Calculations on hexagonal antiperovskite Ba<sub>3</sub>NSb (space group P6<sub>3</sub>/mmc) with GGA-PBE yield a formation energy per atom of -0.87 eV/atom.
Calculations on Ni<sub>2</sub>MnGa (space group I4/mmm) with GGA-PBEsol yield a length of lattice vector a of 3.729 Å, a unit cell dimension c of 6.670 Å, a density of 8.666 g/cm^3, a mean NN distance of 2.502 Å and a minimum interatomic distance of 2.502 Å. In the lab, Ni2MnGa (I4/mmm) shows a = 3.852, c = 6.58 Å (non-modulated tetragonal martensite). In the lab, Ni2MnGa (L21, Fm-3m) shows a density of 8.09 g/cm³ (powder, X-ray density from cell 5.835 A, X-ray diffraction).
Calculations on RuNi<sub>2</sub>Si<sub>6</sub> (space group P-3m1) with r2SCAN meta-GGA yield a density of states within about 0.4 eV of the Fermi energy of 0.255 states/eV per atom.
With GGA-PBEsol, we obtain for a neutral As vacancy (next to 3 Al and 1 In) in InGaAlAs3 (space group P3m1) (24-atom cell) (remark: doubtful: the moment doesn't fit the electron count, so bands are partly filled on this k-mesh) a net μ<sub>spin</sub> per cell of 0.561 μB and a largest local magnetic moment (spin contribution) of 0.031 μB.
Calculations on a 2D sheet of InGaSSe with HSEsol yield a theoretical max. energy gap near E<sub>F</sub> of 2.229 eV and a theoretical E<sub>LUMO</sub> − E<sub>HOMO</sub> of 2.229 eV.
With GGA-PBEsol, we obtain for the (010) surface plane of TaNb<sub>2</sub>CN<sub>2</sub> (space group Imm2) (4.4 Å thick film) a mean NN distance of 2.124 Å, a geometric slab thickness excluding atomic radii of 2.587 Å and a minimum interatomic distance of 2.004 Å.
Calculations on NbVN<sub>2</sub> (space group P-6m2) with GGA-PBEsol yield a V/N of 9.4 Å³ per atom.
Calculations on a 2D sheet of InGaSe<sub>2</sub> (space group P3m1) (2 ML) with r2SCAN+D3(BJ) (remark: doubtful) yield an E<sub>vac</sub> − E<sub>CBM</sub> of 4.58 eV.
Calculations on MnCoSn<sub>2</sub>O<sub>6</sub> (space group R3) with rigid-ion Morse (force field) (remark: not the ground state) yield a compression modulus of 171 GPa.
With r2SCAN meta-GGA, we obtain for an As dopant on a Si site (AsSi) (site 6 of 7) in Ge<sub>3</sub>Si<sub>7</sub> (space group Cm) (site fraction 1/21) a theoretical max. energy gap near E<sub>F</sub> of 0.765 eV and a theoretical E<sub>LUMO</sub> − E<sub>HOMO</sub> of 0.000 eV. Experimentally, Si0.70Ge0.30 (alloy, amorphous) has an optical gap of 1.5 eV (film, hydrogenated (a-Si1-xGex:H)).
With GGA-PBE, we obtain for the (11-20) surface plane of SnSi<sub>2</sub>Ge<sub>3</sub> (space group P3m1) (d<sub>slab</sub> = 4.1 Å, hydrogen termination) a theoretical minimum direct band gap of 2.046 eV.
With GGA-PBE, we obtain for TaPb<sub>2</sub>SiGe<sub>4</sub> (space group P-42m) a compression modulus of 51 GPa.